Relaxed structures from a DFT study of W substituting for Co at the Σ5 (310)[001] symmetric tilt grain boundary in fluorite CoSi2

They can include metastable forms and reference structures, such as a clean host or a free molecule. Learned potentials proposed many of the starting structures, and made any amorphous part.

A bicrystal and its third vector (Co57Si116W), relaxed in r2SCAN:
174
Lattice="10.6311 0 -0.0025 0 8.4046 -0.0054 -0.0058 -0.0159 24.8325" pbc="T T T"
Co 2.728 0.782 0.029
Si 3.653 7.069 0.007
Co 8.014 0.843 0.064
Si 0.059 6.959 0.962
Si 1.293 2.666 1.144
Si 9.3 2.703 1.14
Si 6.722 2.502 1.175
Si 3.933 2.687 1.155
Co 5.467 6.509 1.215
Co 7.837 4.401 1.834
Si 1.419 0.254 1.95
Si 4.04 0.045 1.969
Si 6.634 0.032 1.979
Si 9.235 0.233 1.963
Co 2.625 4.321 1.969
Co 5.314 1.777 2.722
Co 10.605 1.848 2.802
Si 1.356 5.991 2.821
Si 9.26 5.998 2.782
Si 3.97 5.968 2.869
Si 6.681 6.007 2.999
Si 9.241 3.529 3.61
Co 2.649 7.717 3.632
Si 1.331 3.509 3.658
Si 3.98 3.472 3.664
Si 6.618 3.482 3.655
Co 8.006 7.725 3.669
Co 10.596 5.186 4.446
Si 1.306 0.98 4.497
Si 3.988 0.985 4.49
Si 6.632 0.98 4.496
Si 9.316 0.998 4.517
Co 5.303 5.153 4.549
Co 2.643 2.648 5.334
Co 7.967 2.663 5.317
Si 1.309 6.864 5.327
Si 3.976 6.867 5.331
Si 9.313 6.874 5.344
Si 6.638 6.879 5.363
Co 10.624 0.136 6.196
Co 5.307 0.152 6.181
Si 3.946 4.335 6.184
Si 6.668 4.348 6.186
Si 1.312 4.357 6.15
Si 9.298 4.352 6.174
Si 1.311 1.828 7.028
Si 3.954 1.806 7.038
Si 9.294 1.834 7.039
Co 2.633 6.043 7.017
Co 7.986 6.059 7.018
Si 6.661 1.817 7.052
Co 5.315 3.508 7.828
Co 0.012 3.528 7.862
Si 1.29 7.694 7.892
Si 3.971 7.714 7.851
Si 6.636 7.72 7.871
Si 9.31 7.725 7.907
Si 6.631 5.198 8.637
Co 2.585 0.958 8.745
Si 1.334 5.193 8.701
Si 3.98 5.181 8.652
Si 9.315 5.21 8.675
Co 7.988 0.98 8.776
Si 3.962 2.672 9.435
Si 9.31 2.695 9.543
Si 1.305 2.696 9.571
Si 6.612 2.709 9.575
Co 5.301 6.852 9.585
Co 10.625 6.907 9.653
Si 3.947 0.112 10.33
Co 7.985 4.395 10.292
Si 6.615 0.116 10.366
Co 2.719 4.347 10.39
Si 1.287 0.224 10.542
Si 9.282 0.237 10.555
Co 5.185 1.816 11.137
Si 1.398 6.042 11.124
Si 9.175 6.11 11.129
Si 6.624 5.925 11.17
Si 3.941 6.078 11.151
Co 10.574 2.023 11.366
Si 1.813 3.166 12.128
Si 8.829 3.409 12.133
Co 6.566 3.609 12.245
Si 4.272 3.756 12.17
Si 3.358 1.26 12.392
Si 6.997 1.358 12.419
Co 2.62 7.526 12.445
Co 7.884 7.631 12.438
Si 10.594 1.224 13.373
Si 1.471 5.792 13.523
Si 9.137 5.845 13.525
Co 5.165 1.834 13.615
Si 6.623 5.692 13.557
Si 3.96 5.865 13.572
W 0.034 3.727 13.87
Co 2.804 3.981 14.243
Co 7.961 4.077 14.38
Si 1.437 8.12 14.425
Si 9.144 8.127 14.428
Si 3.996 8.34 14.386
Si 6.56 8.34 14.38
Co 0.007 6.406 15.142
Co 5.304 6.606 15.153
Si 1.516 2.317 15.28
Si 9.101 2.349 15.295
Si 6.602 2.421 15.287
Si 3.992 2.37 15.418
Co 2.651 0.613 16.11
Co 7.936 0.636 16.081
Si 1.442 4.859 16.062
Si 4.018 4.889 16.072
Si 6.618 4.904 16.091
Si 9.202 4.889 16.111
Co 0.013 3.205 16.738
Si 1.298 7.347 16.908
Si 4.016 7.381 16.948
Si 6.596 7.386 16.939
Si 9.306 7.366 16.903
Co 5.313 3.227 16.999
Si 9.301 1.515 17.74
Co 2.672 5.709 17.747
Si 1.309 1.507 17.754
Si 3.988 1.495 17.805
Si 6.627 1.51 17.777
Co 7.94 5.736 17.778
Si 1.308 4.009 18.548
Si 9.302 4.01 18.528
Si 6.64 4.056 18.649
Co 5.31 8.226 18.646
Co 10.623 8.228 18.558
Si 3.974 4.042 18.653
Co 2.623 2.34 19.435
Co 7.985 2.355 19.434
Si 1.332 6.546 19.436
Si 9.291 6.557 19.444
Si 3.975 6.544 19.497
Si 6.646 6.561 19.503
Si 9.3 0.659 20.234
Co 10.601 4.835 20.211
Si 1.334 0.626 20.261
Si 3.985 0.689 20.32
Si 6.638 0.692 20.306
Co 5.3 4.86 20.362
Si 1.261 3.128 21.083
Si 9.321 3.141 21.107
Si 3.904 3.208 21.124
Si 6.686 3.208 21.128
Co 2.65 7.406 21.192
Co 8.024 7.439 21.186
Si 1.297 5.702 21.857
Si 6.727 5.678 21.922
Si 9.326 5.686 21.925
Co 10.616 1.335 21.975
Co 5.3 1.594 22.051
Si 3.939 5.629 22.079
Co 2.438 4.007 22.794
Si 4.015 8.281 22.799
Si 6.642 8.286 22.773
Co 8.065 4.02 22.866
Si 1.339 8.086 22.996
Si 9.342 8.072 23.01
Si 1.397 2.134 23.533
Si 9.234 2.149 23.525
Si 6.716 2.318 23.601
Si 3.924 2.508 23.609
Co 5.435 6.532 23.559
Co 0.066 6.25 23.718
Co 10.596 3.696 24.371
Si 6.364 4.605 24.639
Co 4.026 4.758 24.66
Si 1.783 5.112 24.814
Si 8.859 5.263 24.76
Si 7.236 7.113 24.809
